Calculated properties

NbHfCN [R3m]; MACE-MPA-0 (machine-learned potential); formation energy: -1.15 eV/atom